First-principles data

cubic Rh (metallic rhodium) (Fm$\bar{3}$m, no. 225), cleavage along a (111) plane doped with Pd at Rh sites, 4.0 Pd atoms/nm² (1 per 4 primitive surface cells), charge-neutral supercell, cleaved between atomic layers 2.19 Å apart
functional: RPBE on rescaled r2SCAN geometries
remark: the same calculation in r2SCAN missed its lab check; may be of another magnetic state
change in relaxed work of separation per Pd atom (bulk-to-surface segregation energy, negative if embrittling): -0.45 eV
relative change in relaxed work of separation with respect to the pure crystal: -7.7 %